When the (100) surface of BaNiSnGe2 (I4mm) (4.6 Å film) is calculated with SevenNet-0 (machine-learned potential), the surface energy is 0.4 J m⁻². We ran DFT-PBEsol on a neutral Ba vacancy in NaBa2Ta3O9 (P-3m1) (30-atom cell) and found that its electronic density of states near the Fermi level (within about 0.4 eV) is 0.164 states/eV per atom. We ran DFT-r2SCAN on a neutral Sb vacancy (V_Sb) (site 1 of 3) in Cu11Sb3 (No. 6) (supercell size: 28 atoms) and found that its electronic density of states near the Fermi level (within about 0.4 eV) is 0.272 states/eV per atom. We ran r²SCAN+rVV10 on Cd2PbSnBr4I4 (No. 2) and found that its harmonic mean of the directional hole effective masses is 1.118 m_e and its energy of mixing ΔE_mix (reference states: PbCdBr2I2 and SnCdBr2I2, both in space group C2/m) is 0.148 meV per atom. When V substituting for Ti in TiMoSTe3 (P3m1) (1 in 4) is calculated with DFT-r2SCAN (remark: doubtful: it includes the strain energy of another functional's geometry), the ΔE_sub is 1.2 eV. When a neutral Pt-on-Bi antisite (Pt_Bi) in Pt5SiBi (No. 123) (28 atoms per supercell, pure elements as reference) is calculated with DFT-PBEsol, the defect formation enthalpy ΔHf is 0.1 eV. We ran vdW-DF-cx on the (110) surface of Cr3Rh7 (C2/m) (14.4 Å film) (remark: not the ground state) and found that its work function is 4.6 eV. We ran r²SCAN+D3(BJ) on a neutral Pd vacancy (V_Pd) (next to 6 Ag, 4 Pd and 2 Sn) in SnAg5Pd6 (No. 10) (24 atoms per supercell, pure elements as reference) and found that its defect formation enthalpy ΔHf is 1.2 eV. We ran DFT-HSE06 on a (111)-oriented film of WNb (thickness ≈ 7 Å, V substituted for the outermost Nb) and found that its total magnetic moment per atom is 0.7 μB/atom. When a (100)-oriented Ag2MgGeO4 surface (No. 82) (5.0 Å thick film) is calculated with HSE12s, the calculated bandgap is 2.8 eV. We ran DFT-r2SCAN on N substituting for O (site 1 of 3) in K2S2O5 (P21/m) (1 in 20) and found that its cell spin magnetic moment is 1 Bohr magnetons and its maximum site-projected spin moment is 0.131 Bohr magnetons. When Cu-site Co (Co_Cu) (site 2 of 2) in Cu3BaO4 (No. 65) (sublattice concentration 1/12) is calculated with vdW-DF-cx (remark: doubtful: it includes the strain energy of another functional's geometry), the ΔE_sub is -0.3 eV. We ran DFT-HSE06 on a (001)-oriented Au2TlRbI4 surface (No. 23) (4.3 Å thick film) and found that its mean nearest-neighbour (NN) spacing is 2.830 angstrom, its extent of the slab's atomic coordinates along the surface normal is 3.469 angstrom and its minimum atomic pair distance r_min is 2.582 angstrom. When a (100) film of CaInN (about 11 Å thick (on the ordered crystal's own axes), with Tl for the outermost In) is calculated with HISS, the calculated bandgap is 0.0 eV. We ran r²SCAN+D3(BJ) on O-site Cl (Cl_O) (site 3 of 3) in GeS2O8 (No. 12) (sublattice concentration 1/24) and found that its ΔE_sub is 2.8 eV. When Ba5SrS3I6 (Cm) is calculated with TM, the calculated bandgap is 2.8 eV.